Calculated properties

At the r²SCAN level, La2Ir3AuGa4 (P-4m2) shows a L* of 77, a color coordinate a* of -1, a CIELAB b* of -1 and a CIE 1976 a,b chroma of 2.
At the r²SCAN+rVV10 level, Cs2KTe3 (Cmcm) shows a L* of 61, a color coordinate a* of 12, a CIELAB b* of 23 and a CIE 1976 a,b chroma of 26.